crystal & symmetry & functional & result \\
\hline
monoclinic CaLuF$_5$ & C2/c & HSE06 hybrid DFT & calculated E$_g$ (direct) 9.39 eV; calculated E$_{gap}$ with SO coupling 9.36 eV; calculated smallest same-k valence-to-conduction gap with SOC 9.36 eV \\
hexagonal Cs$_3$V$_2$Cl$_9$ & P6$_3$/mmc & HSE06 hybrid DFT & calculated E$_g$ (direct) 2.90 eV \\
C18H15FO & Pc & HSE06 hybrid DFT & calculated E$_g$ (direct) 4.55 eV; calculated E$_{gap}$ with SO coupling 4.55 eV \\
C12H14Cl2O4 & C2/c & HSE06 hybrid DFT & calculated E$_g$ (direct) 2.47 eV; calculated E$_{gap}$ with SO coupling 2.47 eV \\
trigonal La$_2$GeBr$_2$ & P$\bar{3}$m1 & HSE06 hybrid DFT & calculated E$_g$ (direct) 0.81 eV; calculated E$_{gap}$ with SO coupling 0.63 eV \\
triclinic Bi$_4$Cu$_3$V$_2$O$_{14}$ & P$\bar{1}$ & HSE06 hybrid DFT & calculated E$_g$ (direct) 3.63 eV; calculated E$_{gap}$ with SO coupling 3.52 eV \\
RbLiVCl6 & P312 & HSE06 hybrid DFT & calculated E$_g$ (direct) 2.45 eV \\
Ag3I2Cl & P3m1 & HSE06 hybrid DFT & calculated E$_g$ (direct) 2.16 eV; calculated E$_{gap}$ with SO coupling 1.88 eV; calculated smallest same-k valence-to-conduction gap with SOC 1.88 eV \\
rhombohedral Pb$_3$(AsO$_4$)Br$_3$ & R3m & HSE06 hybrid DFT & calculated E$_g$ (direct) 4.65 eV; calculated E$_{gap}$ with SO coupling 3.82 eV; calculated smallest same-k valence-to-conduction gap with SOC 3.87 eV \\
monoclinic Fr$_2$Cd$_2$Te$_3$ & C2/m & r²SCAN+rVV10 & calculated E$_g$ (direct) 1.27 eV; calculated E$_{gap}$ with SO coupling 1.12 eV; calculated smallest same-k valence-to-conduction gap with SOC 1.13 eV \\
La2(CN2)NI & Cmmm & HSE06 hybrid DFT & calculated E$_g$ (direct) 3.12 eV; calculated E$_{gap}$ with SO coupling 2.50 eV; calculated smallest same-k valence-to-conduction gap with SOC 3.11 eV \\
Ca2Ac3NpN6 & P-1 & HSE06 hybrid DFT & calculated E$_g$ (direct) 1.12 eV \\
rhombohedral Ca$_2$BiInO$_6$ & R$\bar{3}$ & HSE06 hybrid DFT & calculated E$_g$ (direct) 2.46 eV; calculated E$_{gap}$ with SO coupling 2.42 eV; calculated smallest same-k valence-to-conduction gap with SOC 2.46 eV \\
orthorhombic CaCeCuSe$_3$ & Cmcm & r²SCAN+rVV10 & calculated E$_g$ (direct) 0.61 eV \\
RbKCl6 & P2/m & HSE06 hybrid DFT & calculated E$_g$ (direct) 3.77 eV; calculated E$_{gap}$ with SO coupling 3.70 eV \\
triclinic Ba2 Ga1 La1 S5 & No. 2 & HSE06 hybrid DFT & calculated E$_g$ (direct) 3.31 eV; calculated E$_{gap}$ with SO coupling 3.12 eV \\